compound, symmetry, system, functional, bulk modulus K [GPa]
CsAlTi2O6, No. 12, -, r2SCAN+rVV10, 87
LaSbO3, No. 14, -, r2SCAN+rVV10, 41
LaYPS, I41md, -, r2SCAN, 86
YWB2, No. 62, -, PBE, 189
TiCoSi, No. 62, -, r2SCAN, 186
Ba2Mg2Bi2O, No. 139, -, r2SCAN+rVV10, 41
LuY4Ag2Au3, No. 166, -, r2SCAN, 87
ScCuIn, P-62m, -, r2SCAN, 94
W3CoB, Cmcm, no spin, r2SCAN, 306
Cu4Be3B3S10, No. 5, -, PBE, 101
Lu2AlSi2, No. 71, -, PBE, 92
orthorhombic ZnSiN2, Pna21, -, PBE, 193